- ordered Hf0.25Zr0.75S2 (Pm): PET-MAD-S 1.6+D3(BJ) (machine-learned potential) bulk modulus K 38 GPa
- Pb2Cd2S3Se (R-3m): DFT-LDA bulk modulus K 74 GPa
- TiSi2Se6 (P-31m): HSE06 hybrid DFT bulk modulus K 90 GPa
- K3Tl2InI6 (Cm): DFT (PBEsol) bulk modulus K 15 GPa
- AlB4P5 (R3m): PET-OMat-S (machine-learned potential) bulk modulus K 124 GPa
- Cs4BeSb2 (R-3m): PET-OMat-S+D3(BJ) (machine-learned potential) bulk modulus K 11 GPa
- Sc3ZnAl2 (P4/mmm): MACE-MPA-0 (machine-learned potential) bulk modulus K 74 GPa
- Na2LiFe3O6 (C2/m): MACE-MPA-0 (machine-learned potential) bulk modulus K 123 GPa
- BaSc2AgZn (I4mm): DFT (PBEsol) bulk modulus K 46 GPa
- Sc2SbBi (P63/mmc): SevenNet-l3i5 (machine-learned potential) bulk modulus K 55 GPa
- Sc6SiGeC2 (Fm-3m): SevenNet-0 (machine-learned potential) bulk modulus K 99 GPa
- LiInTe2 (R-3m): DFT (PBEsol) bulk modulus K 34 GPa